reaction Ir(chd)* + O* → Ir(cyclo[CH2CHCHCHCHCH])* + OH* on Ir(111), chd: 1,3-cyclohexadiene by RPBE//rev-vdW-DF2 => activation energy relative to the separately adsorbed reactants 1.38 eV
the gas-phase dissociative ionization e⁻ + TiCl2(OEt) → TiCl2 + OEt⁺ (rearranged) + 2 e⁻ by CCSD(T)//ωB97X-D3(BJ) (remark: not checked against measurements) => thermodynamic threshold (T = 0 K) 11.11 eV
aqueous cleavage of the Si-H bond of Si(OSiH3)(SiH3)(OH)-H (a cluster model of silicon with oxygen) by water, 3 further explicit waters, in pure water, an alternative to the lowest path found, associative path by PBE0-D3(BJ)/SMD//B3LYP-D4 (remark: this method missed its lab check) => Gibbs free energy barrier at 25 °C (largest rise from the reactants or any preceding minimum) 87.4 kJ/mol
β-Si3N4(0001) termination carrying 6.0 NH2 + 6.0 NH per nm², I atom (bonded to Si) of intact adsorbed SiH2I2, coverage 0.67 per nm² by PBEsol ΔSCF on r2SCAN+rVV10 geometries (remark: its lab check passed, but had no case like this) => I 3d5/2 BE (vs. E_vac of the adsorbate-free surface, one-point calibration to experiment) 623.90 eV
initially bare Cu(110), after adsorbing 22.3 H per nm², removal of one surface atom as Cu(g), 0.72 nm² cell by RPBE//r2SCAN+rVV10 (remark: not checked against measurements; an upper bound) => ΔE_removal at the most favorable site found, with any ligands drawn from the surface 3.17 eV
gaseous InCl3, name: indium trichloride by ωB97X-D3(BJ) => zero-point energy 0.092 eV
amorphous HfO2 with 6.7 OH per nm², reaction O-H* + Hf(NMe2)4 → O-Hf(NMe2)3* + HNMe2 (Hf(NMe2)4 = tetrakis(dimethylamido)hafnium) at a full inhibitor layer of chlorotrimethylsilane (bound by SiMe3Cl + H* → SiC3H9* + HCl; 2.5 per nm²), less one molecule per cell,, 1.19 nm² cell, gas at 10 Pa by transition-state theory on HSE06-D3(BJ)//r2SCAN+rVV10 (remark: not checked against measurements; from a constrained structure, not a true saddle; one patch of a glass that a learned potential made; with estimated vibrations) => Arrhenius parameter E_a for the rate constant from the adsorbed state at 250 °C 0.06 eV, log10(k/s⁻¹) from the adsorbed state at 250 °C 9.3, decadic logarithm of the reverse reaction rate constant, k in s⁻¹, at 250 °C 11.5, decadic logarithm of the reaction probability per incident molecule at 250 °C 0.0
Ru (No. 194), free-standing (0001) slab, 2.99 nm thick,, 14 atomic layers, with 7.9 N atoms/nm² adsorbed in an ordered layer on the top face, 300 K, current along [11-20] by DFT (r2SCAN) (remark: not checked against measurements) => ballistic Landauer conductance per unit width at μ − E_F = -0.2 eV 46.1 G₀/nm, ballistic Landauer conductance per unit width at μ − E_F = -0.1 eV 48.1 G₀/nm, ballistic Landauer conductance per unit width at μ − E_F = +0.1 eV 49.5 G₀/nm, ballistic Landauer conductance per unit width at μ − E_F = +0.2 eV 51.3 G₀/nm